Crystal & Functional & ΔE relative to I4/mmm [meV per atom] \\
\hline
fluorite-type SiO$_2$ & BKS (force field) & 695.0 \\